CaGaBr3 (#167); r2SCAN meta-GGA; density: 3.51 g/cm3; energy relative to the most stable decomposition products: 105 meV/atom; cohesive energy per atom: 3.33 eV/atom
Pt2CrO7 (#2); r2SCAN+rVV10; density: 8.59 g/cm3; cohesive energy per atom: 4.63 eV/atom
Mg2In2Te5 (P63/mmc), no spin; r2SCAN+rVV10; density: 5.23 g/cm3; cohesive energy per atom: 3.07 eV/atom
Al3NTe3 (#20); r2SCAN+rVV10; density: 4.31 g/cm3; energy relative to the most stable decomposition products: 162 meV/atom; cohesive energy per atom: 4.06 eV/atom; Fermi-level density of states: 0.08 per eV per atom
BaYFe4Si4 (#123); r2SCAN meta-GGA; density: 5.21 g/cm3; cohesive energy per atom: 4.72 eV/atom; Fermi-level density of states: 0.49 per eV per atom
Hf2WO7 (#1); r2SCAN+rVV10; density: 9.13 g/cm3; energy relative to the most stable decomposition products: 29 meV/atom; cohesive energy per atom: 7.39 eV/atom
K2Si2O5·3H2O (R32); r2SCAN+rVV10; density: 2.23 g/cm3; energy relative to the most stable decomposition products: 71 meV/atom; cohesive energy per atom: 4.55 eV/atom
BaMgSbBr (#129); r2SCAN meta-GGA; density: 4.63 g/cm3; energy relative to the most stable decomposition products: 66 meV/atom; cohesive energy per atom: 3.40 eV/atom